Computed values

Ca2OsBiO6 in R-3
functional: LAK
remark: doubtful: the run may have ended in a false, metastable or unconverged electronic or spin state
largest spin moment on one atom: 0.000 μB

Ni$_{3}$Ag in #25
functional: PET-OMat-S (machine-learned potential)
volume: 12.6 Å³ per atom

TiNbCo$_{4}$Ag$_{2}$ in #115
functional: MACE-MPA-0 (machine-learned potential)
energy of formation: 0.15 eV per atom

HfTi$_{2}$Te$_{6}$ in #163
functional: r²SCAN
theoretical band gap: 0.00 eV

TaSn$_{2}$ in #70
functional: SevenNet-0 (machine-learned potential)
energy of formation: -0.05 eV per atom

Hf$_{3}$VFe$_{4}$ in #123
functional: MACE-MPA-0 (machine-learned potential)
volume: 14.5 Å³ per atom

L12 Fe3Al in Pm-3m
functional: r²SCAN
bulk modulus: 171 GPa
observed: Fe3Al (Fm-3m): bulk modulus 136 GPa (298 K, isothermal)

Ba3Bi2O7 in I4/mmm, +3% biaxial strain in the (001) plane
functional: SCAN
density of states within about 0.4 eV of the Fermi level: 0.148 states/eV per atom

CsCr5Se8 in C2/m, at 0.5 GPa
functional: PET-OMat-S (machine-learned potential)
volume: 22.4 Å³ per atom

YFeC$_{2}$ in #38
functional: HSE03
remark: doubtful
volume: 12.5 Å³ per atom

C$_{5}$H$_{5}$NO$_{3}$S in #14, at 6 GPa
functional: DD-RSH-CAM
theoretical smallest direct gap: 5.398 eV

InZnI$_{3}$ in #12
functional: HSEsol
theoretical smallest direct gap: 3.273 eV
median energy of the optical transitions: 5.800 eV

La$_{2}$Co$_{2}$PbGe$_{3}$Si$_{2}$ in #46
functional: PBEsol
energy of formation: -0.58 eV per atom

ordered AlP$_{0.625}$As$_{0.375}$ in #38, Amm2 order with 38% unlike pairs
functional: mBJ
theoretical band gap: 2.17 eV

TlAlW$_{2}$O$_{8}$ in #164
functional: r²SCAN
remark: doubtful
hole mass (harmonic mean over directions): 2.139 m_e

CdInAsTe in #160
functional: HSE06
volume: 31.5 Å³ per atom

PbZn$_{2}$SeTe$_{2}$ in #156
functional: PET-OMat-S (machine-learned potential)
energy of formation: -0.40 eV per atom

ordered ZrNBr$_{0.5}$I$_{0.5}$ in #25
functional: rev-vdW-DF2
lowest optical phonon at the zone centre (negative if imaginary): 42.65 cm⁻¹

ZrTi$_{2}$V$_{6}$ in #12
functional: PET-OMat-S (machine-learned potential)
volume: 15.3 Å³ per atom

Sr$_{3}$MoO$_{6}$ in #14, +1% biaxial strain in the (100) plane
functional: HSE06
theoretical smallest direct gap: 3.856 eV

PbZrSi$_{2}$O$_{7}$ in #5, on the lattice of CaZrSi2O7
functional: r²SCAN
remark: doubtful
hole mass (harmonic mean over directions): 1.776 m_e

Ti$_{2}$Pd$_{2}$GaSb in #40, at 10 GPa
functional: PET-OMat-S+D3(BJ) (machine-learned potential)
volume: 17.1 Å³ per atom

AuSbAs in P213, at 1 GPa
functional: HSE12s
density of states within about 0.4 eV of the Fermi level: 0.344 states/eV per atom

W$_{2}$Ge$_{3}$ in #12
functional: PBEsol
theoretical band gap: 0.00 eV